With HSE06 ΔSCF on r2SCAN+rVV10 geometries, we obtain for a surface O atom (bonded to Si, and to Si of the adsorbate; accepting an H bond from O; 0.4 Å below the adsorbate-free surface's top heavy atom) beside the adsorbed product of the step O-SiPh(OMe)2* + H2O → O-SiPh(OH)(OMe)* + MeOH (earlier: SiPh(OMe)3 binds at O-H and loses OMe as MeOH) on a-SiO2 (4.1 OH/nm²) (adsorption density 0.69 nm⁻²) (remark: its lab check passed, but had no case like this; one small patch, and a learned potential made the glass; the surface is metastable, as it has a lower form; the product may have lower forms) a binding energy Eb of the oxygen 1s level with respect to the vacuum level of the surface without adsorbates (calibrated to one measured line) of 538.30 eV and an O 1s core-level shift with respect to the substrate line of 0.13 eV.